DFT results

Q: What does LAK on r²SCAN geometries give for an In atom (bonded to 5 O; 3.24 Å from the defect) at an O vacancy holding one H (charge +1; as H on metal; the missing O was bonded to 1 In and 2 Ga; nearest metals Ga at 1.8 Å, Ga at 2.0 Å, In at 2.5 Å, In at 3.2 Å and Zn at 3.2 Å) in InGaZnO4 quenched into the amorphous state at 270 K ps⁻¹ (remark: such values missed their lab check, which had only other elements; a learned potential made the glass; includes a lasting rearrangement of the glass)?
A: The C_Q(¹¹⁵In) is 306 MHz.